Calculated properties

Task: estimate the r2SCAN+rVV10 result for a shorted capacitor of polar (Pca21) Hf0.5Zr0.5O2 (111) between Ru(0001) electrodes (6 cation planes thick, ordered alloy, hcp Ru strained to fit the film, abrupt single-domain model, polarization counted from cubic fluorite, with Zr in place of all the outermost cations at its top interface, polarized away from the top interface, planes counted from the interface that the polarization points away from) (remark: not checked against measurements).
Answer: DOS at the Fermi level in cation layer 1 0.087 per eV per cation, DOS at the Fermi level in cation layer 2 0.0053 per eV per cation, DOS at the Fermi level in cation layer 3 0.00026 per eV per cation, DOS at the Fermi level in cation layer 4 0.00035 per eV per cation, DOS at the Fermi level in cation layer 5 0.0063 per eV per cation and DOS at the Fermi level in cation layer 6 0.12 per eV per cation